First-principles data

Within r²SCAN+rVV10, Cu$_2$PF (space group P$\bar{1}$) is found to have a formation energy of -0.83 eV per atom.
Within r2SCAN meta-GGA, Ti7B3 (space group P21/m) is found to have a volume of 13.4 Å³ per atom.
Zr$_2$MoO$_7$ (zirconium molybdenum oxide) (space group P$\bar{1}$) was studied in r²SCAN+rVV10, where its volume equals 12.1 Å³ per atom.
Within r2SCAN meta-GGA, BaSrYTaO6 (space group Pc) is found to have a bulk modulus of 146 GPa.
Within r²SCAN+U, Fe$_{23}$O$_{32}$ (iron oxide) (space group Cm) is found to have a density of 4.96 g/cm³ and an energy above competing phases of 35 meV/atom.
CoTiW2S6 (space group Cmcm) was studied in r²SCAN+rVV10, where its formation energy equals -0.98 eV per atom.
Nb$_2$F (niobium fluoride) (space group C2/m) (no spin) was studied in r2SCAN meta-GGA, where its density equals 7.28 g/cm³, its cohesive energy equals 5.93 eV/atom and its states at Fermi level equals 0.548 per eV per atom.
NbV3Cr4Al4 (space group P-3m1) was studied in r2SCAN meta-GGA (remark: the magnetic order is undecided), where its net magnetic moment equals 0.04 μB per atom.
In experiments on FeRh2Sb (phase not stated), the saturation moment per atom is 0.7 μB (77 K, in 7 kOe). Within r2SCAN meta-GGA, tetragonal Heusler FeRh$_2$Sb is found to have a net magnetic moment of 0.90 μB per atom.
Within optB86b-vdW, BiInTe (bismuth indium telluride) (space group P$\bar{3}$m1) is found to have a density of 6.93 g/cm³, an energy above competing phases of 32 meV/atom and a states at Fermi level of 0.10 per eV per atom.
Within r2SCAN meta-GGA, a (0001) slab of NbWS$_4$ (niobium tungsten sulfide) (space group P$\bar{6}$m2) is found to have a surface energy of 0.05 J/m².
BiMoO3 (space group P-1) was studied in r²SCAN+rVV10, where its density equals 7.85 g/cm³, its energy above competing phases equals 61 meV/atom, its cohesive energy equals 5.14 eV/atom and its states at Fermi level equals 0.27 per eV per atom.
NaInGe (sodium indium germanide) (space group P4/nmm) was studied in r2SCAN meta-GGA, where its density equals 4.63 g/cm³, its energy above competing phases equals 64 meV/atom, its cohesive energy equals 2.61 eV/atom and its states at Fermi level equals 0.24 per eV per atom.
As measured, N2O4 (solid, Im-3) has a density of 1.979 g/cm³ (78 K). Within r²SCAN+rVV10, cubic nitrogen tetroxide (no spin) is found to have a density of 2.09 g/cm³ and a cohesive energy of 3.73 eV/atom.
the alpha-MnMoO4-type chromium orthovanadate (110) surface was studied in r²SCAN+U, where its surface energy equals 0.66 J/m².
Within r²SCAN+rVV10, CuZn$_2$GaS$_4$ (copper zinc gallium sulfide) (space group I$\bar{4}$) (no spin) is found to have a density of 4.32 g/cm³ and a cohesive energy of 3.69 eV/atom.